Computed values

With Boltzmann equation in r²SCAN+U, we obtain for MoSc₃O₆ in R3̄ (remark: without scattering by spins) a ratio of κph along the most conductive direction to that along the least conductive (300 K, Boltzmann equation, r²SCAN+U) of 1.05, a smallest principal value of the lattice thermal conductivity tensor at room temperature from the Boltzmann transport equation with r²SCAN+U of 12.33 W/m·K and an average lattice thermal conductivity at room temperature (r2SCAN+U) of 12.5 W/m·K. With Boltzmann equation in r²SCAN+U, we obtain for VZn₂O₄ in Imma (remark: without scattering by spins) a ratio of κph along the most conductive direction to that along the least conductive (300 K, Boltzmann equation, r²SCAN+U) of 1.50, a smallest principal value of the lattice thermal conductivity tensor at room temperature from the Boltzmann transport equation with r²SCAN+U of 5.78 W/m·K and an average lattice thermal conductivity at room temperature (r2SCAN+U) of 6.80 W/m·K. Calculations on kusachiite (CuBi₂O₄) with Boltzmann equation in r²SCAN+U (remark: without scattering by spins) yield a ratio of κph along the most conductive direction to that along the least conductive (300 K, Boltzmann equation, r²SCAN+U) of 1.23, a smallest principal value of the lattice thermal conductivity tensor at room temperature from the Boltzmann transport equation with r²SCAN+U of 4.64 W/m·K and an average lattice thermal conductivity at room temperature (r2SCAN+U) of 4.99 W/m·K. Calculations on Ni₃O₄ in Cmmm with Boltzmann equation in r²SCAN+U (remark: without scattering by spins) yield a ratio of κph along the most conductive direction to that along the least conductive (300 K, Boltzmann equation, r²SCAN+U) of 2.04, a smallest principal value of the lattice thermal conductivity tensor at room temperature from the Boltzmann transport equation with r²SCAN+U of 17.40 W/m·K and an average lattice thermal conductivity at room temperature (r2SCAN+U) of 23.74 W/m·K. Calculations on orthorhombic CuSrO₂ with Boltzmann equation in r²SCAN+U (remark: without scattering by spins) yield a ratio of κph along the most conductive direction to that along the least conductive (300 K, Boltzmann equation, r²SCAN+U) of 2.16, a smallest principal value of the lattice thermal conductivity tensor at room temperature from the Boltzmann transport equation with r²SCAN+U of 5.23 W/m·K, a directionally averaged κL at room temperature (BTE, r2SCAN+U) of 7.62 W/m·K and a mean phonon thermal conductivity κph at room temperature and 20 nm grain size calculated using r2SCAN with a Hubbard U correction of 3.4 W/m·K. With Boltzmann equation in r²SCAN+U, we obtain for MoScO₂ in C2/c (remark: without scattering by spins) a ratio of κph along the most conductive direction to that along the least conductive (300 K, Boltzmann equation, r²SCAN+U) of 1.38, a smallest principal value of the lattice thermal conductivity tensor at room temperature from the Boltzmann transport equation with r²SCAN+U of 20.27 W/m·K and an average lattice thermal conductivity at room temperature (r2SCAN+U) of 23.16 W/m·K. With Boltzmann equation in r²SCAN+U, we obtain for CrB₄O₆N in P6₃/m (remark: without scattering by spins) a ratio of κph along the most conductive direction to that along the least conductive (300 K, Boltzmann equation, r²SCAN+U) of 1.07, a smallest principal value of the lattice thermal conductivity tensor at room temperature from the Boltzmann transport equation with r²SCAN+U of 21.66 W/m·K, a directionally averaged κL at room temperature (BTE, r2SCAN+U) of 22.72 W/m·K and a mean phonon thermal conductivity κph at room temperature and 20 nm grain size calculated using r2SCAN with a Hubbard U correction of 7.6 W/m·K. With Boltzmann equation in r²SCAN+U, we obtain for WMoO4 in Cmmm (remark: without scattering by spins) a ratio of κph along the most conductive direction to that along the least conductive (300 K, Boltzmann equation, r²SCAN+U) of 2.58, a smallest principal value of the lattice thermal conductivity tensor at room temperature from the Boltzmann transport equation with r²SCAN+U of 25.72 W/m·K and an average lattice thermal conductivity at room temperature (r2SCAN+U) of 39.9 W/m·K. With Boltzmann equation in r²SCAN+U, we obtain for SrV₂O₁₀P₂ in Fdd2 (remark: without scattering by spins) a ratio of κph along the most conductive direction to that along the least conductive (300 K, Boltzmann equation, r²SCAN+U) of 1.53, a smallest principal value of the lattice thermal conductivity tensor at room temperature from the Boltzmann transport equation with r²SCAN+U of 3.59 W/m·K and an average lattice thermal conductivity at room temperature (r2SCAN+U) of 4.30 W/m·K. With Boltzmann equation in r²SCAN+U, we obtain for MoSmO₃ in R3̄ (remark: without scattering by spins) a ratio of κph along the most conductive direction to that along the least conductive (300 K, Boltzmann equation, r²SCAN+U) of 1.19, a smallest principal value of the lattice thermal conductivity tensor at room temperature from the Boltzmann transport equation with r²SCAN+U of 6.08 W/m·K and an average lattice thermal conductivity at room temperature (r2SCAN+U) of 6.45 W/m·K. With Boltzmann equation in r²SCAN+U, we obtain for Ni₄ZnO₅ in C2/m (remark: without scattering by spins) a ratio of κph along the most conductive direction to that along the least conductive (300 K, Boltzmann equation, r²SCAN+U) of 1.50, a smallest principal value of the lattice thermal conductivity tensor at room temperature from the Boltzmann transport equation with r²SCAN+U of 15.21 W/m·K and an average lattice thermal conductivity at room temperature (r2SCAN+U) of 19.3 W/m·K. With Boltzmann equation in r²SCAN+U, we obtain for AlMoO4 in Cmmm (remark: without scattering by spins) a ratio of κph along the most conductive direction to that along the least conductive (300 K, Boltzmann equation, r²SCAN+U) of 1.31, a smallest principal value of the lattice thermal conductivity tensor at room temperature from the Boltzmann transport equation with r²SCAN+U of 18.24 W/m·K and an average lattice thermal conductivity at room temperature (r2SCAN+U) of 21.81 W/m·K.